DFT results

Q: What does PBEsol + Landauer transport give for C at the asymmetric 22° grain boundary (10 -9 -1 7)/(5 -11 6 7) in hcp Ru (lowest arrangement found, 3.37 solute atoms per nm²) (remark: the same calculation in r2SCAN missed its lab check on pure metals' clean boundaries)?
A: The solute-induced increase in specific grain boundary resistance is -0.011 fΩ m², the RA product is 0.656 fΩ m², the average reflection probability R for electrons incident from the (10 -9 -1 7) grain is 50.3 %, the average reflection probability R for electrons incident from the (5 -11 6 7) grain is 51.5 % and the Landauer–Büttiker conductance per unit area is 0.7758 ×10¹⁵ S/m².

Q: What does PBEsol + Landauer transport give for B at the Σ11 (332)[1-10] symmetric tilt grain boundary in bcc Mo (interstitial, 1.07 solute atoms per nm²) (remark: the same calculation in r2SCAN missed its lab check on pure metals' clean boundaries; may not be converged)?
A: The solute-induced increase in specific grain boundary resistance is -0.032 fΩ m², the RA product is 0.853 fΩ m², the mean electron reflection probability is 51.6 % and the Landauer–Büttiker conductance per unit area is 0.6042 ×10¹⁵ S/m².